First-principles data

missing O atom with 2 F atoms added, near the boundary of amorphous SiO2 on amorphous InGaZnO4 (distance from interface 1 into the amorphous SiO2: 5.6 Å) was studied in r2SCAN (remark: one site in one model; not checked against measurements), where its binding energy (positive if bound) relative to 2 separate atoms of interstitial F 3.8 Å into the amorphous SiO2 (Fermi level at mid-gap of amorphous InGaZnO4) equals 2.50 eV and its binding energy (positive if bound) relative to 2 separate atoms of interstitial F 3.8 Å into the amorphous SiO2 (Fermi level at the CBM of amorphous InGaZnO4) equals 2.50 eV.